Task: estimate the transition-state theory on r²SCAN+rVV10 result for the reaction [C7H5O]* + Mo(CO)6 → [C7H5O]Mo(CO)5* + CO at a full inhibitor layer of benzaldehyde (bound by benzaldehyde → C7H5O* + ½ H2; 2.0 per nm²) on bare (110) face of tungsten (surface cell area 1.48 nm², p = 10 Pa) (remark: not checked against measurements; with estimated vibrations).
Answer: log₁₀ of the net reaction rate per surface site (s⁻¹) at 150 °C, side reactions ignored -11.6, log₁₀ of the net reaction rate per surface site (s⁻¹) at 250 °C, side reactions ignored -9.9 and log₁₀ of the net reaction rate per surface site (s⁻¹) at 350 °C, side reactions ignored -8.7

Q: What does transition-state theory on optB88-vdW//r²SCAN+rVV10 give for the reaction [C4H9S]* + Mo(C6H6)2 → [C4H9S]Mo(C6H6)* + C6H6 at a full inhibitor layer of butanethiol (bound by BuSH → C4H9S* + ½ H2; 5.6 per nm²), less one molecule per cell, on bare (100) face of TiN (surface cell area 1.78 nm², p = 10 Pa) (remark: not checked against measurements; a structure isn't fully relaxed; from a constrained structure, not a true saddle; other bonds change too; the reference layer relaxed to a lower form; with estimated vibrations)?
A: The log₁₀ of the net reaction rate per surface site (s⁻¹) at 150 °C, side reactions ignored is -33.9, the log₁₀ of the net reaction rate per surface site (s⁻¹) at 250 °C, side reactions ignored is -27.5 and the log₁₀ of the net reaction rate per surface site (s⁻¹) at 350 °C, side reactions ignored is -23.1.

Task: estimate the transition-state theory on optB88-vdW//r²SCAN+rVV10 result for the reaction [C6H17N2Si]* + Ti(NMe2)4 → NMe2* + [C6H17N2Si]Ti(NMe2)3* (Ti(NMe2)4 = tetrakis(dimethylamido)titanium) at a full inhibitor layer of bis(dimethylamino)dimethylsilane (bound by SiMe2(NMe2)2 → SiC6H17N2* + ½ H2; 1.9 per nm²) on bare Ru(0001) (1.57 nm² cell, gas at 10 Pa) (remark: not checked against measurements; from a constrained structure, not a true saddle; the final products' energy is unknown; with estimated vibrations).
Answer: log₁₀ of the net reaction rate per surface site (s⁻¹) at 150 °C, side reactions ignored -34.3, log₁₀ of the net reaction rate per surface site (s⁻¹) at 250 °C, side reactions ignored -29.1 and log₁₀ of the net reaction rate per surface site (s⁻¹) at 350 °C, side reactions ignored -25.5

Q: What does transition-state theory on r²SCAN+rVV10 give for the reaction O-H* + SiH2I2 → O-SiHI2* + H2 on methylated amorphous SiO2 (a model of SiOCH), with 2.8 Si-CH3 and 1.4 OH per nm² (1.45 nm² cell, gas at 10 Pa) (remark: this method missed its lab check on sticking probabilities; one patch of a glass that a learned potential made; the slab may have a lower form; with estimated vibrations)?
A: The log₁₀ of the net reaction rate per surface site (s⁻¹) at 150 °C, side reactions ignored is -12.3, the log₁₀ of the net reaction rate per surface site (s⁻¹) at 250 °C, side reactions ignored is -10.3, the log₁₀ of the net reaction rate per surface site (s⁻¹) at 350 °C, side reactions ignored is -8.9 and the log₁₀ of the net reaction rate per surface site (s⁻¹) at 450 °C, side reactions ignored is -7.9.